orthorhombic Li<sub>3</sub>Ta<sub>2</sub>NbCo<sub>3</sub>Al<sub>3</sub> (Imm2)
functional: WC
remark: doubtful: it includes the strain energy of another functional's geometry
energy of mixing from LiTaCoAl and LiNbCoAl in the F-43m structure: -0.306 meV/atom